Ag4Zn2SnSiO8 (P1) | GGA-PBEsol | mixing enthalpy with respect to Pc Ag2ZnSiO4 and Pc Ag2ZnSnO4: 2.943 meV/atom